First-principles data

rhombohedral Ta3Au2C2 (space group R-3m), (0001) facet | r²SCAN | work function 4.1 eV
tetragonal NiCu2N (space group P4/mmm), (102) facet | r²SCAN | work function 5.0 eV
orthorhombic VW (space group Imma), (010) facet | r²SCAN | work function 4.8 eV
cubic MgZrCo4 (space group F-43m), (110) facet | r²SCAN | work function 4.1 eV